Computed values

- CaRhBr6 (R-3): SevenNet-l3i5 (machine-learned potential) elastic constant C44 12.17 GPa, Voigt-Reuss-Hill Poisson ratio ν_VRH 0.320, polycrystalline longitudinal sound velocity 2.803 km/s, transverse elastic wave velocity in the polycrystal 1.443 km/s, Debye temperature from elastic constants 155.0 K
- AlScPt2Ga2 (P-3m1): PET-MAD-S 1.6 (machine-learned potential) incompressibility 125 GPa
- Mg2MnTeO6 (P1), spins 120° spiral: PBEsol magnetic moment 0.00 μ_B/atom
- ScGa2YN4 (Pmm2): r2SCAN formation energy from the elements -1.09 eV/atom
- In4TeS3 (C2/m), Cm order with 50% unlike pairs: B3LYP (remark: doubtful: it includes the strain energy of another functional's geometry) relative energy vs. Pm ordering -10.58 meV atom⁻¹
- BiSbP2Te6 (Cm), -3% biaxial strain in the (100) plane: rev-vdW-DF2 volume 29.5 Å³ per atom
- MgAl2GeO6 (P-3m1), -0.8% biaxial strain in the (0001) plane: rev-vdW-DF2 volume 10.6 Å³ per atom
- VTaMnGe (F-43m), on the lattice of VCrMnGe: LDA calculated bandgap 0.00 eV
- MgTaCo4Ga2 (P4/mmm): LAK calculated bandgap 0.00 eV
- La2HfRh4Ge3 (P-4m2), -2% biaxial strain in the (100) plane: MACE-MPA-0 (machine-learned potential) energy relative to the unstrained structure 8.164 meV atom⁻¹, average in-plane stress (tensile positive) -3.455 GPa
- Ta4AlSn (I422): MACE-MPA-0 (machine-learned potential) elastic constant C44 85.02 GPa, Voigt-Reuss-Hill Poisson ratio ν_VRH 0.366, polycrystalline longitudinal sound velocity 4.993 km/s, transverse elastic wave velocity in the polycrystal 2.298 km/s, Debye temperature from elastic constants 291.1 K
- ScTiPbN (P-3m1): r2SCAN elastic constant C33 221.2 GPa, elastic constant C44 61.04 GPa, Voigt-Reuss-Hill Poisson ratio ν_VRH 0.248, polycrystalline longitudinal sound velocity 5.194 km/s, transverse elastic wave velocity in the polycrystal 3.006 km/s, Debye temperature from elastic constants 391.7 K
- La2Y3ScS9 (P3m1): MS1 conduction-band effective mass 2.15 m₀
- Sc3ZrIn2C2 (P-3m1): PET-OMAD-S (machine-learned potential) volume 18.0 Å³ per atom
- SiO2 (P1), +1% uniaxial strain along [100]: HSE06+BSE binding energy of the first direct exciton 1.637 eV, refractive index at 589 nm including excitonic effects 1.494; vs measured: unstrained SiO2 (amorphous, fused quartz): refractive index = 1.47 (approximate); unstrained SiO2 (α-quartz, P3121): exciton binding energy = 0.6 eV (single crystal, approximate, absorption edge minus first exciton peak)
- CrV2WN4 (P-6m2), +3% uniaxial strain along [0001]: PBEsol+DMFT largest lasting magnetic moment of any d shell in the paramagnetic regime 0.682 Bohr magnetons, largest instantaneous d-electron local moment 2.048 Bohr magnetons, mass enhancement m*/m 1.404
- SrCaAs4 (C2/m): PET-MAD-S 1.6 (machine-learned potential) incompressibility 52 GPa
- H2Ca2O3 (P-3m1): LDA formation energy from the elements -2.58 eV/atom
- Cs3VO2S2 (Imm2): HSE06 calculated smallest valence-to-conduction band gap at the same k-point 3.448 eV
- NiAgSn2 (P21/m): PET-OMat-S (machine-learned potential) (remark: doubtful: it relaxed to a cell whose proportions differ from the given one's by over 8%) lowest zone-centre optic mode frequency (negative when imaginary) 34.46 cm-1
- LiAgIn2Se4 (I-4): PBEsol (remark: doubtful) orientationally averaged electronic relative permittivity ε_r,∞ 7.844, static refractive index n(0) averaged over directions 2.801
- Sc2O2Se (P-3m1), on the lattice of Tm2O2Se: PBEsol calculated smallest valence-to-conduction band gap at the same k-point 1.558 eV
- Na2BaSrB2O6 (C2/m), C2/m order with 40% unlike pairs: HSE06 calculated bandgap 5.47 eV
- Si4GeSn3 (P3m1), +1.6% biaxial strain in the (0001) plane, other dimensions held: GFN1-xTB (tight binding) energy relative to the unstrained structure 5.713 meV atom⁻¹, average in-plane stress (tensile positive) 2.135 GPa